Compound  Space group  System  Functional  Remark  Surface energy [J m⁻²]
Bi4 Ni3 Rh3 Sb2 Y6  Pmm2  (130) slab, no spin  DFT (r2SCAN)  -  1.1
Ba8 Ca3 Hg1 O24 Se4  Pm-3m  (100) slab  DFT (r2SCAN)  may be polar  1.0
manganese boride (Mn$_3$B)  P4$_2$/n  (100) slab  DFT (r2SCAN)  -  2.3
rubidium thallium bismuth selenide (RbTl$_2$BiSe$_3$)  P2$_1$3  (100) slab  r²SCAN+rVV10  -  0.3
Hf3ZrO  Cm  (11-1) surface  DFT (r2SCAN)  -  2.1
Ga8 S5 Te3  R3m  (11-20) slab  r²SCAN+rVV10  -  0.8
vanadium carbide (V$_2$C)  P-31m  (11-21) slab  DFT (r2SCAN)  -  2.9
La7YAl8O24  Pm-3m  (211) surface  DFT (r2SCAN)  may be polar  1.9
Zr$_3$CuBe$_5$ intermetallic  P-62m  (11-21) slab  DFT (r2SCAN)  -  1.9
calcium indium arsenide (CaIn$_2$As$_2$)  P6$_3$/mmc  (0001) slab  r²SCAN+rVV10  -  1.0
barium lanthanum palladium silicide (BaLaPd$_4$Si$_4$)  P4/mmm  (102) slab  DFT (r2SCAN)  perhaps lowered by a distortion  1.0
C2 La1 N4 Na1  I422  (100) slab  DFT (r2SCAN)  -  0.7
dysprosium neptunium oxide (Dy$_3$NpO$_8$)  I4/mmm  (112) slab  DFT (r2SCAN)  -  0.8
inverse perovskite La$_3$SnN  -  (211) slab  DFT (r2SCAN)  -  0.9
aluminum molybdenum nitride (Al$_5$Mo$_7$N$_{14}$)  C222$_1$  (112) slab  DFT (r2SCAN)  -  2.5
Ge1 S4 Se1 Zr2  P3m1  (11-20) slab  DFT (r2SCAN)  -  0.7